Simulation summary

With GGA-PBEsol, we obtain for an orthorhombic Hf0.5Zr0.5O2 MIM capacitor with (111)-oriented TiN electrodes, 5.6 added O atoms per nm² and one Hf replaced by Si (2.0 Å from the electrode's outer plane at interface 1, at a site bonded to 7 O, 6.3×10¹³ per cm²) (remark: one site in one model; the defect moves or rebonds away from this site) a number of electrons transferred from the defect to the electrode (Bader) of -0.48 and a Bader partial charge of Si of 0.88 e.